compound & space group & system & method & remark & result \\
\hline
ZnO & - & copper–sulfur complex (Cu$_{\mathrm{Zn}}$–S$_{\mathrm{O}}$), charge +2, spin 1/2, about C1 symmetry, nucleus: O with 4 Zn at 1.94 to 1.99 Å, 5.43 Å from the atom with the most spin & r2SCAN on HSE06 geometries & in a test radical the isotropic part was over 25% off the all-electron value & ¹⁷O hyperfine coupling (A$_{xx}$ + A$_{yy}$ + A$_{zz}$)/3 -8.09 MHz; anisotropic ¹⁷O hyperfine coupling constant b (A∥ = a + 2b) -2.88 MHz \\
bare β-Si3N4(10-10) & - & recoil ejection of N from the surface, kick along the outward normal to the N atom, which has 3 N-Si bonds to the surface and lies 0.02 Å below the highest atom, 1.32 nm² cell at 0 K & r2SCAN & - & ⟨d(N-Si)⟩ to the surface before the kick 1.71 Å; pre-kick Bader charge of the kicked N -2.28 e; pre-recoil average Bader net charge of the silicon atoms bonded to it 2.98 e \\
a-In-Ga-O (cation ratio In:Ga = 2:1) & - & O atom (bonded to 4 In; 3.05 Å from the defect) at interstitial H (charge -1; as a hydroxyl; nearest metals In at 2.6 Å, In at 2.6 Å, Ga at 2.8 Å, Ga at 2.9 Å and In at 2.9 Å) & HSE06 on r2SCAN geometries & such values missed their lab check; a learned potential made the glass; it may ionize in a larger cell; metals trap two of the electrons, and in HSE06 such forms are almost never as stable as charge +1; includes a lasting rearrangement of the glass & ¹⁷O quadrupole coupling constant (C_Q) 1.93 MHz \\
Si(100)-(2×1), with one OH and one H on each dimer, and every OH on the same side of the row & - & C atom (in CH2; bonded to 2 H, and to 2 Si of the surface) of reacted CH2 (inserted into a surface Si-Si bond), coverage 0.85 per nm² & r2SCAN ΔSCF on r2SCAN+rVV10 geometries & not checked against measurements; the surface is metastable, as it has a lower form; other products may be lower & C 1s core-level shift with respect to C bound to 4 H atoms in gaseous CH$_4$ -2.77 eV; initial-state contribution to the C 1s core-level shift relative to C bonded to 4 H in gas-phase CH$_4$ 0.56 eV; C 1s final-state shift (screening part only) vs. C bonded to 4 H in CH$_4$(g) -3.33 eV \\
clean (001) face of HfO$_2$ in the monoclinic phase & - & C atom (bonded to H and 3 F) of intact adsorbed CHF3, coverage 0.95 per nm² & HSE06 ΔSCF on r2SCAN+rVV10 geometries & its lab check passed, but had no case like this; the surface is metastable, as it has a lower form; a bond of the surface opens; less sure, as electrons probably drifted into a level that the hole pulls down & E$_B$(C 1s) (adsorbate-free surface E$_{vac}$ = 0, calibrated to one experimental line) 299.40 eV \\
amorphous multicomponent oxide with In, Ga and Zn cations in a mole ratio of 4:1:1 & - & O atom (neighbours Ga at 1.86 Å (which has 5 O), Ga at 1.89 Å (5 O), In at 2.23 Å (6 O), In at 2.29 Å (6 O)), defect-free, quenched sample 1, 1 eV broadening, energy scale calibrated to ZnO's measured peak & LAK with a full core hole on r2SCAN geometries & such values missed their lab check; a learned potential made the glass & onset energy of the oxygen K-edge NEXAFS spectrum at the 0.25 Mb level 533.01 eV; O K-edge XAS centroid (528–548 eV) 538.82 eV; energy of the 1st of 2 peaks in the oxygen K-edge X-ray absorption spectrum 535.0 eV; O K-edge XAS peak position (peak 2 of 2) 538.9 eV \\
perovskite PbZrO3 & - & stress-free, space group R3c, pseudocubic axes a ≤ b ≤ c & LDA & the same calculation in r2SCAN+rVV10 missed its lab check; the cell is polar, so this may be a frozen ferroelectric's response & soft-mode fraction of the ionic dielectric tensor component ε$_{ion}$,bb 0.18; fractional soft-mode contribution to ε$_{ion}$ along c 0.18 \\
PtSi & Pnma, no. 62 & isolated [100] nanowire with a diameter of 1.17 nm, made, 40 atoms per repeat, as Pt20Si20, 300 K, current along the wire & r2SCAN & not checked against measurements; partly reconstructed from the ideal cut & G$_{ball}$ 4.80 G₀; specific ballistic conductance G$_b$/A 0.346 ×10¹⁵ S/m²; (G$_{bal}$/A)/(G$_{bal}$/A)_bulk 0.758; (σ/τ)/(σ/τ)_bulk at equal constant τ 0.319 \\
RhSi & Pnma & La on Si's site, rich limits set by the pure elements or spontaneous vacancies, ignoring other compounds & r2SCAN & not checked against measurements; may not be converged with the cell's size & defect formation energy of dissolved La, Rh-rich chemical potentials, bulk La reference 1.28 eV; defect formation energy of dissolved La, Si-rich chemical potentials, bulk La reference 2.98 eV \\
AlSb & F$\bar{4}$3m, no. 216 & substitutional Ga on the Al site at the Al-core 30° Shockley partial, Burgers vector 1/6⟨112⟩, line along ⟨110⟩, glide plane (111), core structure: glide set, with its core atoms paired along the line, one defect per 17.5 Å of line & HSE06 on r2SCAN geometries & the same calculation in r2SCAN missed its lab check in Si & binding energy to the dislocation (positive = attractive) at a Fermi level 0.28 eV above the VBM 0.18 eV; binding energy to the dislocation (positive = attractive) at a Fermi level 1.35 eV above the VBM 0.18 eV \\
(11$\bar{2}$0) face of 4H-SiC, initially bare, after uptake of 3.7 F per square nanometre & - & reaction F(g) → F(surface), 1.07 nm² cell & rev-vdW-DF2//r2SCAN+rVV10 & r2SCAN+rVV10 missed its lab check on metals & mean ΔE$_{rxn}$ from zero up to this coverage -5.57 eV \\
amorphous multicomponent oxide with In, Ga and Zn cations in a mole ratio of 2:1:3 & - & O atom (bonded to 3 In and 1 Zn; 2.99 Å from the defect) at interstitial H (charge +1; as a hydroxyl; nearest metals In at 2.5 Å, In at 2.7 Å, In at 2.8 Å, Zn at 2.9 Å and Zn at 3.1 Å) & r2SCAN & such values missed their lab check; a learned potential made the glass & ¹⁷O quadrupole coupling constant (C_Q) 4.26 MHz; EFG asymmetry parameter η 0.80 \\
CH$_2$CH$_2$I* on Ir(111) at an EtCp precoverage of 1.9 nm⁻² & - & 1.61 nm² cell & r2SCAN+rVV10//rev-vdW-DF2 & the same calculation in rev-vdW-DF2 missed its lab check on clean surfaces; the clean surface's cell may differ in width & E$_{ads}$ − E$_{ads}$(clean surface), positive if weaker 0.34 eV \\
H elimination from adsorbed Rh(hfac)(CO)$_2$, Rh(hfac)(CO)$_2$* → Rh(CF$_3$C(O)CC(CF$_3$)O)(CO)$_2$* + H*, on Rh(111) at an Si precoverage of 10.2 nm⁻² & - & 1.57 nm² cell, hfac: hexafluoroacetylacetonate & rev-vdW-DF2 & the barrier may be too high, as the path starts above the reactants' lowest state; the surface itself rearranges & length of the breaking C-H bond in the transition state 1.55 Å; ν‡ (magnitude of the imaginary frequency, fixed slab) 912 1/cm; net charge on the adsorbate at the saddle point (Bader partitioning) -2.84 e; E$_{ZPE}$(TS) − E$_{ZPE}$(IS) -0.20 eV \\
O-precovered W(110) (θ_O = 0.5 ML, 2×1, threefold hollows) after F adsorption to a coverage of 3.5 nm⁻² & - & removal of one surface atom as WOF4(g), 1.13 nm² cell & r2SCAN+rVV10 & not checked against measurements; an upper bound & energy of removal at the most favourable site found, using surface ligands where any are needed 7.44 eV \\
amorphous In-Ga-Zn oxide (In:Ga:Zn = 1:2:1) & - & O atom (bonded to 1 In, 1 Ga and 1 Zn; 3.94 Å from the defect) at interstitial H (charge -1; as a hydroxyl; nearest metals In at 2.6 Å, In at 2.6 Å, Ga at 2.7 Å, Ga at 2.8 Å and Ga at 3.0 Å) & r2SCAN & not checked against measurements; a learned potential made the glass; metals trap two of the electrons, and in HSE06 such forms are almost never as stable as charge +1; includes a lasting rearrangement of the glass; without the cell's charged background, about 0.2 eV higher per unit of positive charge; with the core hole its sign may differ & initial-state O 1s core-level binding energy shift relative to the O average in the defect-free film -0.52 eV; initial-state contribution to the O 1s binding energy shift, referenced to the same atom with no defect present 0.17 eV \\
Ge(111), with one H on each top Ge atom & - & etch step (*Ge)GeH2F → *GeF + GeH2(g) (GeH2 leaving), 1.25 nm² cell & HSE06-D3(BJ)//r2SCAN+rVV10 with a CCSD(T) cluster correction & r2SCAN+rVV10 missed its lab check on desorption & reaction energy ΔE with the products at infinite separation 2.35 eV \\
SiGe:Be (F-43m, [Be] = 1.5×10²¹ cm⁻³, 6.25% of the Si sublattice) & - & ordered alloy, periodic array of neutral dopants, at the undoped r2SCAN lattice, no spin-orbit coupling & TASK on r2SCAN geometries & not checked against measurements & Fermi level position below the VBM in a rigid-band model of the undoped host with the same number of holes 0.744 eV; density of states at the Fermi energy for a rigid-band model of the pristine host with equal hole density 7e+21 per eV per cm³ \\
Si diffusion along the coherent interface of W(001) with TiN(001) & - & matched at 1:1 surface cells, rotated by 0°, TiN strained by 5.9% and 5.9% & RPBE & the same calculation in r2SCAN missed its lab check; an idealized interface & E$_{seg}$ relative to the most stable bulk W site (negative = bound) -0.22 eV \\
rhombohedral BaTiO$_3$ & - & substitutional rhodium impurity at the titanium site, in the growth that favours it most, with chemical potentials relative to the elements of -0.9 eV for Rh and -8.59 eV for Ti & r2SCAN with HSE06 band edges & the defect may not keep this charge in a larger cell; not checked against measurements & defect formation energy of the -3 charge state for E$_F$ at the valence band edge 9.97 eV \\
Rh(cyclo[CCHCHCHCH]) adsorbed on Al/Rh-terminated RhAl(110) precovered with 3.0 Cl per nm² & - & 1.01 nm² cell & rev-vdW-DF2 & - & nearest surface Al distance from adsorbate Rh 2.34 Å; minimum Rh-Rh bond length between adsorbate and surface 2.73 Å; nearest surface Al distance from adsorbate C 1.97 Å; nearest surface Rh distance from adsorbate C 2.29 Å; maximum C–C bond distance in the adsorbate 1.47 Å; longest Rh-C bond length in the adsorbate 2.30 Å \\
SiH3SiH2SiH2 adsorbed on Si-terminated CoSi2(111) precovered with 1.3 iPr-amd per nm² & - & 1.49 nm² cell, iPr-amd: N,N'-diisopropylacetamidinate & rev-vdW-DF2 & this method missed its lab check on clean surfaces & formation energy with SiH$_4$(g) and H$_2$(g) as reference states -0.85 eV \\
K adatom on free-standing monolayer GaSe & - & - & r2SCAN+rVV10 + SOC & such values missed their lab check & ε(+/-) − E$_v$ 2.22 eV; E$_c$ − ε(+/-) 0.34 eV; charge-state transition energy E(+1/-1) on the absolute vacuum scale -3.83 eV \\
reaction of RuH$_2$(PF$_3$)$_4$ with HCl to form RuHCl(PF$_3$)$_4$ and H$_2$ in the gas phase & - & - & transition-state theory with Eckart tunneling on ωB97M-V//ωB97X-D3(BJ) (ωB97X-V for some structures) & this method missed its lab check on rates & log10(k$_∞$/k$_{coll}$) at 100 °C -28.3; log10(k$_∞$/k$_{coll}$) at 200 °C -23.1; log10(k$_∞$/k$_{coll}$) at 300 °C -19.6; log10(k$_∞$/k$_{coll}$) at 400 °C -17.2 \\